First-principles data

r2SCAN predicts that PtSSe (#8) (in the unit cell of SnSSe) has a theoretical E_gap of 0.78 eV. LDA gives CdK2SiSe4 (#82) (under uniaxial strain of +1% in the [110] direction) a theoretical E_gap of 1.72 eV. HSE06@PBE gives ordered Cd0.25Zn0.75Te (#8) a theoretical E_gap of 1.89 eV. HSE06@PBE predicts that ZrZnK2O4 (#216) has a theoretical E_gap of 3.46 eV. r²SCAN+rVV10 gives a sheet of copper(II) bromide (remark: doubtful: it relaxed to a cell whose proportions differ from the given one's by over 8%) a theoretical E_gap of 0.37 eV. HSE06 predicts that MoW2S6O3 (#65) has a theoretical E_gap of 0.00 eV. HSE06 predicts that ordered Cd0.75Hg0.25O (#12) has a theoretical E_gap of 1.14 eV. LDA gives Mo3WHf2N6 (#156) a theoretical E_gap of 0.00 eV. PBE+U gives MoReNa2O6 (#148) a theoretical E_gap of 0.00 eV. r2SCAN predicts that brizziite (sodium antimonate) (+0.5% (0001) biaxial strain) has a theoretical E_gap of 3.46 eV. Measurements on unstrained NaSbO3 (ilmenite, R-3) find a band gap of 3.6 eV. r²SCAN+rVV10 predicts that ordered Zr0.5Hf0.5O2 (#115) (-1% (001) biaxial strain) has a theoretical E_gap of 4.85 eV. GLLB-SC predicts that a sheet of bismuth(III) sulfide (uniaxial ε = +1.5% along the shortest lattice translation) has a theoretical E_gap of 2.15 eV.